Computed values

When one CH4 molecule on free-standing graphene with a six-atom hole (one ring) (in its physisorption well) is calculated with r2SCAN+rVV10 (remark: the molecule can also react with the sheet), the COM–sheet midplane separation is 2.33 Å, the in-plane c.m. offset from the middle of the defect is 0.00 Å, the Bader charge q of the molecule is -0.01 e, the shortest interatomic distance between the molecule's hydrogen and the sheet's carbon is 3.17 Å, the maximum C–H bond distance in the guest molecule is 1.091 Å and the maximal single-atom displacement in the host sheet is 0.01 Å.
We ran r2SCAN+rVV10 on a lone CH$_{4}$ molecule on free-standing monolayer h-BN with a 13-atom three-ring hole centred on one B, each of its 9 rim atoms carrying one H (in its physisorption well on the way out) and found that its COM–sheet midplane separation is 1.06 Å, its in-plane c.m. offset from the middle of the defect is 0.04 Å, its Bader charge q of the molecule is 0.00 e, its shortest H(molecule)–H(sheet) distance is 2.45 Å, its maximum C–H bond distance in the guest molecule is 1.093 Å and its maximal single-atom displacement in the host sheet is 0.86 Å.